Q: What does r2SCAN+rVV10 give for orthorhombic HfSi2(010) on top of orthorhombic NiSi(001)?
A: The shortest interfacial contact distance is 2.28 angstrom.

Task: estimate the r2SCAN result for Al4Fe3Mn2 (I4/mmm, #139).
Answer: shear modulus 67 GPa and E-modulus 165 GPa

Task: estimate the r2SCAN+rVV10 with HSE06 band edges result for I4/mcm Nb5Ge3(110) on Pca21 ZrO2(110) (remark: this method failed a lab check: a barrier's change between two metals on one substrate).
Answer: barrier height ΦBn 1.08 eV and barrier height ΦBp 4.42 eV

Q: What does r2SCAN+rVV10 with HSE06 band edges give for the hexagonal CdSe(10-10)/cubic PbS(100) heterojunction, lattice match 2?
A: The valence band discontinuity ΔEv (positive if higher in CdSe) is -0.769 eV and the conduction band discontinuity ΔEc (positive if higher in CdSe) is 0.245 eV.

Task: estimate the r2SCAN+rVV10 result for orthorhombic Sr3As4(010) on top of trigonal CaMg2Bi2(10-11).
Answer: work per unit area to separate the interface into two free surfaces 0.620 J m-2, shortest interfacial contact distance 2.70 angstrom and potential step due to the interface dipole -0.689 eV

Q: What does r2SCAN+rVV10 give for tetragonal Hf5Te4(110) on top of tetragonal CoPt(001)?
A: The work per unit area to separate the interface into two free surfaces is 2.36 J m-2, the shortest interfacial contact distance is 2.57 angstrom and the Φ(Hf5Te4) − Φ(CoPt) is -1.71 eV.

Task: estimate the r2SCAN+rVV10 with HSE06 band edges result for I4/mmm NbPd3(001) on P-3m1 Pr2O2S(01-11) (remark: this method failed a lab check: a barrier's change between two metals on one substrate; 4f levels left out).
Answer: barrier height ΦBn 0.991 eV and barrier height ΦBp 2.88 eV

Task: estimate the r2SCAN+rVV10 with HSE06 band edges result for the Ta(110)/single-layer PtSe2 junction (remark: the sheet didn't stay whole; this method failed a lab check: a barrier's change between two contacts, against spectra).
Answer: barrier height ΦBn 2.02 eV and barrier height ΦBp -0.283 eV

Task: estimate the r2SCAN+rVV10 result for rhombohedral Sb2Te3(0001) on top of cubic Xe(111).
Answer: work per unit area to separate the interface into two free surfaces 0.168 J m-2, shortest interfacial contact distance 4.38 angstrom and potential step due to the interface dipole 0.128 eV

Task: estimate the r2SCAN+rVV10 with HSE06 band edges result for R-3m CdCN2(01-12) on F-43m GaP(100).
Answer: valence band discontinuity ΔEv (positive if higher in CdCN2) -1.09 eV and conduction band discontinuity ΔEc (positive if higher in CdCN2) 0.298 eV

Q: What does r2SCAN+rVV10 with HSE06 band edges give for the orthorhombic BeSiN2(100)/orthorhombic AlTaO4(001) heterojunction, lattice match 3?
A: The valence band discontinuity ΔEv (positive if higher in BeSiN2) is 1.31 eV and the conduction band discontinuity ΔEc (positive if higher in BeSiN2) is 2.83 eV.

Q: What does r2SCAN+rVV10 give for hexagonal MoS2(0001) on top of wurtz-stannite Cu2MgSiSe4(010)?
A: The work per unit area to separate the interface into two free surfaces is 0.258 J m-2, the shortest interfacial contact distance is 3.26 angstrom and the potential step due to the interface dipole is 0.114 eV.

Task: estimate the r2SCAN result for the interface between a-Hf0.6La0.4O1.54N0.17 and GaN (remark: a learned potential made the glass).
Answer: dielectric film density 7.91 g cm⁻³ and insulator ε∞ 4.41

Task: estimate the r2SCAN+rVV10 result for face-centered cubic Al(110) on top of anti-ThCr2Si2-type La2BiO2(103).
Answer: work per unit area to separate the interface into two free surfaces 1.26 J m-2, shortest interfacial contact distance 1.81 angstrom and Φ(Al) − Φ(La2BiO2) 0.711 eV

Q: What does r2SCAN+rVV10 give for P63/mcm Y5Ge3(10-10) on P-3m1 MgAl2C2(10-11)?
A: The shortest interfacial contact distance is 2.52 angstrom and the potential step due to the interface dipole is 0.392 eV.

Task: estimate the r2SCAN+rVV10 result for hexagonal TaS2(0001) on top of cubic ZnGa2O4(111) (remark: this method failed a lab check: work of separation).
Answer: work per unit area to separate the interface into two free surfaces 1.00 J m-2

Q: What does r2SCAN+rVV10 give for Fm-3m NbN(100) on R-3m NaScO2(10-14), fit 2?
A: The shortest interfacial contact distance is 2.46 angstrom and the potential step due to the interface dipole is 0.940 eV.

Task: estimate the r2SCAN with HSE06 band edges result for Bi3Ni on amorphous ZrO2 (remark: a learned potential made the glass; doubtful).
Answer: barrier height ΦBp 3.59 eV

Task: estimate the r2SCAN+rVV10 result for P63/mmc VP(10-10) on R-3m Bi2Te3(0001).
Answer: shortest interfacial contact distance 2.54 angstrom and potential step due to the interface dipole 0.179 eV

Q: What does r2SCAN+rVV10 give for face-centered cubic Au(100) on top of tetragonal SmSF(001)?
A: The shortest interfacial contact distance is 2.48 angstrom and the potential step due to the interface dipole is 0.0133 eV.

Q: What does r2SCAN+rVV10 with HSE06 band edges give for hexagonal Ti2AlC(0001) on top of monoclinic YTaO4(010) (remark: this method failed a lab check: a barrier's change between two metals on one substrate)?
A: The barrier height ΦBn is 1.03 eV and the barrier height ΦBp is 4.60 eV.

Task: estimate the r2SCAN+rVV10 result for Fm-3m BaS(100) on P63/mmc InGaO3(10-12).
Answer: work per unit area to separate the interface into two free surfaces 0.771 J m-2, shortest interfacial contact distance 2.52 angstrom and potential step due to the interface dipole -1.69 eV

Task: estimate the r2SCAN+rVV10 result for monolayer phosphorene on TiS2.
Answer: work of adhesion W_adh for rigid separation 0.323 J m-2, interlayer distance 3.25 angstrom, WF of the contact 5.89 eV and vacuum-level shift ΔE_vac upon sheet adsorption -0.649 eV

Task: estimate the HSE06 with spin–orbit coupling result for Ge/GaAs0.375P0.625 on GaAs(110) (remark: this method failed a lab check: barrier for electrons).
Answer: conduction band discontinuity ΔEc (positive if higher in GaAs0.375P0.625) 0.223 eV

Q: What does HSE06 with spin–orbit coupling give for the junction between AlP0.1875Sb0.8125 and Al0.9375Ga0.0625Sb, strained to InAs (001)?
A: The conduction band discontinuity ΔEc (positive if higher in Al0.9375Ga0.0625Sb) is 0.210 eV, the valence band discontinuity ΔEv (positive if higher in AlP0.1875Sb0.8125) is -0.162 eV, the calculated energy gap of AlP0.1875Sb0.8125 is 1.34 eV and the calculated energy gap of Al0.9375Ga0.0625Sb is 1.39 eV.

Q: What does r2SCAN+rVV10 with HSE06 band edges give for the tetragonal LaCuOS(001)/cubic Mg2Sn(110) heterojunction, lattice match 4?
A: The valence band discontinuity ΔEv (positive if higher in LaCuOS) is -1.45 eV and the conduction band discontinuity ΔEc (positive if higher in LaCuOS) is 1.36 eV.

Task: estimate the r2SCAN+rVV10 result for Fe2P-type Pd2Si(10-10) on top of hexagonal Tm(10-11).
Answer: work per unit area to separate the interface into two free surfaces 3.81 J m-2, shortest interfacial contact distance 2.69 angstrom and Φ(Pd2Si) − Φ(Tm) 1.39 eV

Task: estimate the r2SCAN+rVV10 with HSE06 band edges result for Pm-3n Nb3Sn(111) on P-3m1 Tm2O2S(0001) (remark: this method failed a lab check: a barrier's change between two metals on one substrate; 4f levels left out).
Answer: barrier height ΦBn 1.47 eV and barrier height ΦBp 2.66 eV

Q: What does HSE06 with r2SCAN's spin-orbit shift give for WSSe on CdPSe3?
A: The calculated energy gap of CdPSe3 is 2.37 eV and the calculated energy gap of WSSe is 1.90 eV.

Q: What does r2SCAN+rVV10 with HSE06 band edges give for P63mc MoN(10-10) on R-3m NaHoS2(10-14) (remark: this method failed a lab check: a barrier's change between two metals on one substrate; 4f levels left out)?
A: The barrier height ΦBn is 1.03 eV and the barrier height ΦBp is 2.08 eV.

Q: What does r2SCAN+rVV10 give for body-centered cubic Na(110) on top of monoclinic TiO(201), lattice match 3?
A: The work per unit area to separate the interface into two free surfaces is 1.02 J m-2, the shortest interfacial contact distance is 2.33 angstrom and the Φ(Na) − Φ(TiO) is 0.109 eV.

Task: estimate the r2SCAN+rVV10 with HSE06 band edges result for the cubic Ge(100)/hexagonal CuScO2(11-20) heterojunction.
Answer: valence band discontinuity ΔEv (positive if higher in Ge) 1.69 eV and conduction band discontinuity ΔEc (positive if higher in Ge) -1.29 eV